DFT results

PuAgIn [P-6m2]; r²SCAN (remark: the magnetic order is undecided); magnetic moment 0.0 μB/atom